Calculated properties

Calculations on an In atom (bonded to 6 O; 3.94 Å from the defect) at interstitial H (charge -1; as H on metal; nearest metals In at 1.8 Å, In at 2.7 Å, Zn at 2.9 Å, In at 2.9 Å and Zn at 3.5 Å) in amorphous indium zinc oxide with an atomic In:Zn ratio of 1:1 with HSE06 on r2SCAN geometries (remark: such values missed their lab check, which had only other elements; a learned potential made the glass; the structure isn't a minimum in HSE06; usually not the lowest form at this charge) yield a C_Q (e²qQ/h) of ¹¹⁵In of -427 MHz.
With LAK on r2SCAN geometries, we obtain for an In atom (bonded to 5 O; 2.82 Å from the defect) at an O vacancy (charge +2; the missing O was bonded to 4 In; nearest metals In at 2.3 Å, In at 2.4 Å, In at 2.5 Å, In at 2.8 Å and In at 3.0 Å) in amorphous In-Ga oxide (In:Ga = 2:1) (remark: such values missed their lab check, which had only other elements; a learned potential made the glass) a C_Q (e²qQ/h) of ¹¹⁵In of 311 MHz.
With HSE06 on r2SCAN geometries, we obtain for an In atom (bonded to 5 O at 2.12 to 2.22 Å) in amorphous In-Ga oxide (In:Ga = 1:1) (defect-free, quenched sample 5) (remark: such values missed their lab check, which had only other elements; a learned potential made the glass) a C_Q (e²qQ/h) of ¹¹⁵In of 211 MHz.
With DFT (r2SCAN), we obtain for an In atom (bonded to 5 O at 2.04 to 2.21 Å) in amorphous InGaZnO_x (In/Ga/Zn molar ratio 3/2/1) (defect-free quenched configuration #7) (remark: such values missed their lab check, which had only other elements; a learned potential made the glass) a C_Q (e²qQ/h) of ¹¹⁵In of 129 MHz and a η (EFG) of 0.71.
Calculations on an In atom (bonded to 5 O; 3.69 Å from the defect) at an O vacancy (charge 0; the missing O was bonded to 3 In and 1 Ga; nearest metals Ga at 1.7 Å, In at 1.9 Å, In at 2.4 Å, In at 2.9 Å and In at 3.5 Å) in amorphous InGaZnO_x (In/Ga/Zn molar ratio 10/1/1) with DFT (r2SCAN) (remark: such values missed their lab check, which had only other elements; a learned potential made the glass) yield a C_Q (e²qQ/h) of ¹¹⁵In of 162 MHz and a η (EFG) of 0.50.
Calculations on an In atom (bonded to 5 O; to 4 O without the defect; 2.87 Å from the defect) at interstitial H (charge +1; as a hydroxyl; nearest metals In at 2.6 Å, In at 2.7 Å, In at 2.8 Å, In at 2.9 Å and In at 3.0 Å) in amorphous indium zinc oxide with an atomic In:Zn ratio of 2:1 with HSE06 on r2SCAN geometries (remark: such values missed their lab check, which had only other elements; a learned potential made the glass) yield a C_Q (e²qQ/h) of ¹¹⁵In of 210 MHz.
With DFT (r2SCAN), we obtain for an In atom (bonded to 5 O; 3.04 Å from the defect) at interstitial H (charge +1; as a hydroxyl; nearest metals In at 2.6 Å, In at 2.7 Å, In at 2.8 Å, In at 2.9 Å and In at 3.0 Å) in amorphous indium zinc oxide with an atomic In:Zn ratio of 5:1 (remark: such values missed their lab check, which had only other elements; a learned potential made the glass) a C_Q (e²qQ/h) of ¹¹⁵In of 170 MHz and a η (EFG) of 0.32.
With HSE06 on r2SCAN geometries, we obtain for an In atom (bonded to 6 O; 3.50 Å from the defect) at an O vacancy with one H 3.2 Å away (charge -1; as H on metal; the missing O was bonded to 2 In, 1 Ga and 1 Zn; the metals nearest to the vacant site are Ga at 1.5 Å, In at 1.9 Å, In at 2.1 Å, Ga at 3.7 Å and In at 3.8 Å) in amorphous In-Ga-Zn oxide (In:Ga:Zn = 4:1:1) (remark: such values missed their lab check, which had only other elements; a learned potential made the glass; it may ionize in a larger cell; metals trap two of the electrons, and in HSE06 such forms are almost never as stable as charge +1; includes a lasting rearrangement of the glass) a C_Q (e²qQ/h) of ¹¹⁵In of -174 MHz.